CuHf2Ru [Fm-3m, #225], uniaxially strained by +1.6% along [110], zero transverse strain
functional: HSE06
remark: without LO-TO splitting
top zone-centre optical mode: 160 cm⁻¹

Ti2CrN [R-3m], on the lattice of Zr2CrN
functional: r2SCAN
remark: without LO-TO splitting
top zone-centre optical mode: 449 cm⁻¹

HgPbSn2S3Se [Pm]
functional: LDA
remark: without LO-TO splitting
top zone-centre optical mode: 238 cm⁻¹

CuGeNb2 [P4/mmm, #123]
functional: HSEsol
remark: without LO-TO splitting
top zone-centre optical mode: 286 cm⁻¹